Within r²SCAN, Zn5CdS4Te2 [Cm] is found to have a mixing enthalpy with respect to Imm2 Zn3S2Te and Imm2 Cd3S2Te of 14.48 meV atom⁻¹.